Calculated properties

[r2SCAN+rVV10] Nb4C2PBr2 (R3m): ω_p (maximum over directions) = 4.58 eV, ħω_p,max − ħω_p,min = 3.64 eV
[r2SCAN+rVV10] Lu3Ir (Pnma): ω_p (maximum over directions) = 2.24 eV, ħω_p,max − ħω_p,min = 0.15 eV
[r2SCAN+rVV10] Nb8Pd (Fmmm): ω_p (maximum over directions) = 7.76 eV, ħω_p,max − ħω_p,min = 3.77 eV
[r2SCAN+rVV10] Chevrel-phase CuMo3S4 (P-1): ω_p (maximum over directions) = 1.97 eV, ħω_p,max − ħω_p,min = 0.40 eV
[r2SCAN+rVV10] BaIr2 (P6/mmm): ω_p (maximum over directions) = 4.77 eV, ħω_p,max − ħω_p,min = 3.73 eV
[r2SCAN+rVV10] PrPd2In (P63/mmc): ω_p (maximum over directions) = 5.21 eV, ħω_p,max − ħω_p,min = 1.36 eV
[r2SCAN+rVV10] Ho2CuSb4 (P42/nmc): ω_p (maximum over directions) = 5.96 eV, ħω_p,max − ħω_p,min = 4.36 eV
[r2SCAN+rVV10] CaTl3F (P4/nmm): ω_p (maximum over directions) = 5.56 eV, ħω_p,max − ħω_p,min = 4.72 eV
[r2SCAN+rVV10] Zr5Te4 (I4/m): ω_p (maximum over directions) = 2.54 eV, ħω_p,max − ħω_p,min = 0.12 eV
[r2SCAN+rVV10] PrPt (Cmcm): ω_p (maximum over directions) = 6.07 eV, ħω_p,max − ħω_p,min = 1.90 eV
[r2SCAN+rVV10] CoCu2AgAu7O2 (P3m1): ω_p (maximum over directions) = 7.79 eV, ħω_p,max − ħω_p,min = 6.66 eV
[r2SCAN+rVV10] Sr2InGe (Amm2): ω_p (maximum over directions) = 3.54 eV, ħω_p,max − ħω_p,min = 2.75 eV
[r2SCAN+rVV10] Li5Ir2PdPt2 (P-6m2): ω_p (maximum over directions) = 8.21 eV, ħω_p,max − ħω_p,min = 7.74 eV
[r2SCAN+rVV10] Ca2N (dicalcium nitride) (R-3m): ω_p (maximum over directions) = 3.39 eV, ħω_p,max − ħω_p,min = 2.49 eV
[r2SCAN+rVV10] Y2Tl (P63/mmc): ω_p (maximum over directions) = 2.81 eV, ħω_p,max − ħω_p,min = 0.58 eV
[r2SCAN+rVV10] Y7Mg3Ru4Cl2 (P4mm): ω_p (maximum over directions) = 3.26 eV, ħω_p,max − ħω_p,min = 2.86 eV